Within r²SCAN, a Ga atom (bonded to 4 O; 3.43 Å from the defect) at interstitial H (charge -1; as H on metal; nearest metals Ga at 1.7 Å, Ga at 2.0 Å, Zn at 2.9 Å, Ga at 2.9 Å and Ga at 3.4 Å) in a-InGaZnO4 at a low density of 5.53 g/cm³ (remark: such values missed their lab check; a learned potential made the glass; usually not the lowest form at this charge; includes a lasting rearrangement of the glass) is found to have a ⁷¹Ga C_Q of 15.3 MHz and an EFG asymmetry parameter η of 0.57.